First-principles data

formula & space group & case & method & calculated energy gap [eV] & measured \\
\hline
InBiTa2O8 & P-1 & - & AM05 & 3.13 & - \\
BaTa2O6 & P4/mmm & - & PBEsol & 2.06 & BaTa2O6 (orthorhombic): band gap 4.1 eV \\
InAl4NAs4 & R3m & on the lattice of InGa4NAs4 & vdW-DF & 0.00 & - \\
Rb2BaThSe4 & P2/m & - & HSE06 & 2.77 & - \\
Au2Ga2Sn & P-3m1 & - & HSE06 & 0.00 & - \\
BaHfAs2O8 & C2/m & at 8 GPa & TASK & 5.73 & - \\
RhIr2 & I4/mmm & on the lattice of RhCu2 & r2SCAN & 0.00 & - \\
MgCaPt2Al2 & P-3m1 & - & mBEEF & 0.00 & - \\